{"formula": "ZrAg4", "sg": "I4/m", "case": "(110) surface, 4.6 Å film", "xc": "LDA", "work function [eV]": 4.4}
{"formula": "Mn2Ta2O7 (010)", "sg": "C2/m", "case": "8.9 Å thick film", "xc": "PBEsol", "remark": "not the ground state", "largest spin moment on one atom [μB]": 4.149}
{"formula": "Sc3As2S", "sg": "Immm", "xc": "r2SCAN+rVV10", "energy of formation [eV/atom]": -1.9}
{"formula": "Hf4RhCu (110)", "sg": "P4/mmm", "case": "9.0 Å thick film", "xc": "HSE06", "theoretical band gap [eV]": 0.0}
{"formula": "Ba3NF3", "sg": "P2_1/m", "xc": "r2SCAN", "energy of formation [eV/atom]": -2.9}
{"formula": "CuIn2AsTe2 (100)", "sg": "I-4m2", "case": "8.7 Å thick film", "xc": "PBEsol", "ionization energy [eV]": 4.4}
{"formula": "KBiSTe", "sg": "R3m", "case": "(11-20) surface, 8.6 Å film", "xc": "SG4", "electron affinity [eV]": 2.6}
{"formula": "CaRh2Al2 (100)", "sg": "P4/mbm", "case": "3.7 Å thick film", "xc": "WC", "work function [eV]": 3.9}
{"formula": "ordered Cd0.5Zn0.5Te", "sg": "C2", "case": "Sb dopant on a Te site (next to 2 Cd and 2 Zn), 16.7% Sb doping", "xc": "r2SCAN", "theoretical widest gap near the Fermi level [eV]": 1.121, "theoretical gap between filled and empty levels [eV]": 0.000}
{"formula": "Tl2SeI4 (101)", "sg": "I4/mmm", "case": "17.6 Å thick film", "xc": "PBEsol", "ionization energy [eV]": 5.2}
{"formula": "LiBaGaP2", "sg": "C2/m", "xc": "PBEsol", "energy of formation [eV/atom]": -0.8}
{"formula": "Ti2NbRh3", "sg": "P4/mmm", "case": "neutral Nb vacancy, 24 atoms per supercell", "xc": "r2SCAN+SOC", "density of states within about 0.4 eV of the Fermi level [states/eV per atom]": 0.836}
{"formula": "CaSnN2", "sg": "R-3m", "xc": "r2SCAN", "remark": "doubtful", "hole mass (harmonic mean over directions) [m_e]": 0.551}
{"formula": "ordered Hf0.5Zr0.5RuCo4", "sg": "P-4m2", "xc": "mBEEF", "density of states within about 0.4 eV of the Fermi level [states/eV per atom]": 0.919, "spin polarisation near the Fermi level [%]": -50.58, "largest spin moment on one atom [μB]": 1.718}
{"formula": "Li3CeSb2", "sg": "P-3m1", "case": "Mg dopant on a Li site (7-fold site), 1 out of 27", "xc": "HSE06", "largest spin moment on one atom [μB]": 1.046}
{"formula": "chalcopyrite LiAlTe2", "xc": "HSE06", "theoretical band gap [eV]": 3.1}
{"formula": "MnNi3Se4", "sg": "P-43m", "case": "S dopant on a Se site, 1 out of 16", "xc": "GAM", "substitution energy [eV]": -0.3}
{"formula": "ordered Ba0.5Sr0.25Ca0.25 (11-20)", "sg": "R3m", "case": "4.2 Å thick film", "xc": "r2SCAN+SOC", "remark": "doubtful: it includes the strain energy of another functional's geometry", "surface energy [J/m2]": 0.4}
{"formula": "Ta2Ru3Pd3", "sg": "Pmmm", "case": "In dopant on a Pd site (next to 2 Pd, 6 Ru and 4 Ta), 1 out of 12", "xc": "PBEsol", "density of states within about 0.4 eV of the Fermi level [states/eV per atom]": 0.682}
{"formula": "Fe2CoPt3", "sg": "P4/mmm", "xc": "PBEsol", "density of states within about 0.4 eV of the Fermi level [states/eV per atom]": 0.924, "spin polarisation near the Fermi level [%]": -40.01, "largest spin moment on one atom [μB]": 2.852}
{"formula": "MgY2HfO6", "sg": "P2_1/c", "xc": "MACE-MPA-0 (machine-learned potential)", "shear modulus (Hill average) [GPa]": 75.34, "Young's modulus (Hill average) [GPa]": 192.6, "Poisson's ratio (Hill average)": 0.278, "longitudinal speed of sound in a polycrystal [km/s]": 6.202, "transverse speed of sound in a polycrystal [km/s]": 3.437, "elastic Debye temperature [K]": 492.4}
{"formula": "Fe2IrRh6 (100)", "sg": "C2/m", "case": "12.4 Å thick film", "xc": "HSEsol", "theoretical band gap [eV]": 0.0}
{"formula": "Ti2NbCo", "sg": "P4/mmm", "xc": "PET-OMat-S (machine-learned potential)", "energy of formation [eV/atom]": -0.2}
{"formula": "ordered Sc2As0.5Sb0.5Bi", "sg": "P2/m", "case": "Te dopant on a Sb site, 1 out of 4", "xc": "PBEsol", "substitution energy [eV]": -0.7}
{"formula": "scheelite-type SrWO4", "case": "Mn dopant on a W site, 1 out of 8", "xc": "HSE06", "substitution energy [eV]": 6.0}
{"formula": "Sc3As2Se (001)", "sg": "Immm", "case": "11.5 Å thick film", "xc": "PBEsol", "density of states within about 0.2 eV of the Fermi level [states/eV per atom]": 0.494}
{"formula": "RuZn2Si", "sg": "P6_3/mmc", "xc": "r2SCAN", "remark": "doubtful", "density of states within about 0.2 eV of the Fermi level [states/eV per atom]": 0.368}
{"formula": "GeS2", "sg": "Fdd2", "observed": "GeS2 (phase not stated): band gap 3.4 eV", "xc": "PBEsol", "theoretical band gap [eV]": 2.4}
{"formula": "InGa3Al2N6", "sg": "P3m1", "case": "neutral interstitial Ar atom, 36 atoms per supercell", "xc": "r2SCAN", "largest shift of a host atom [Å]": 1.255}
{"formula": "Hf4ZnGa (101)", "sg": "P4/mcc", "case": "6.1 Å thick film", "xc": "rev-vdW-DF2", "density of states within about 0.2 eV of the Fermi level [states/eV per atom]": 1.030}
{"formula": "Bi6TeO12", "sg": "R-3", "case": "P dopant on an O site (next to 1 Te), 1 out of 24", "xc": "HSE06", "lattice constant c [Å]": 9.435, "mean distance from the doped site to its nearest neighbour [Å]": 2.463, "change in volume per atom [%]": 4.405}
{"formula": "ScZr4Ni5Sn5", "sg": "R3m", "case": "neutral Sn vacancy (site 3 of 5), 45-site supercell, all Δμ = 0 relative to the elemental phases", "xc": "PET-OMAD-S (machine-learned potential)", "defect formation energy [eV]": 4.8}